First-principles data

crystal & symmetry & case & theory & result \\
\hline
CdSe$_{4}$TeZn$_{4}$ & R3m, #160 & (0001) biaxial strain, ε = +1% & BEEF-vdW & energy relative to the unstrained cell 1.184 meV/atom; mean in-plane stress, positive in tension 0.870 GPa \\
BeO$_{2}$ & Pa$\bar{3}$, #205 & - & DFT (PBEsol) & Poisson's ratio (Hill average) 0.187; longitudinal speed of sound in a polycrystal 11.22 km/s; transverse speed of sound in a polycrystal 6.963 km/s; elastic Debye temperature 1225 K \\
Hf$_{2}$S$_{4}$Se$_{2}$Sn & P3m1, #156 & - & HSE06+D3(BJ) & theoretical smallest direct gap 2.103 eV; median energy of the optical transitions 5.702 eV \\
HSScSe & Cmc2$_{1}$, #36 & (010) biaxial strain, ε = +3% & DFT-LDA & theoretical smallest direct gap 1.279 eV \\